{"formula": "anatase TiO2", "sg": "I41/amd", "case": "Au on Ti's site, with the pure elements as reservoirs", "xc": "r2SCAN with HSE06 band edges", "remark": "not checked against measurements", "formation energy ΔEf with the Fermi level at the center of the bandgap [eV]": 11.68, "most stable charge state with the Fermi level at midgap [e]": 1}